DFT results

Fr2PdC2 (P-3m1) by r2SCAN => zz component of the Fr electric-field-gradient tensor in its principal axis system 26.5 ×10²¹ V/m², francium electric field gradient (EFG) asymmetry parameter 0.00, zz component of the C electric-field-gradient tensor in its principal axis system -5.03 ×10²¹ V/m², carbon electric field gradient (EFG) asymmetry parameter 0.00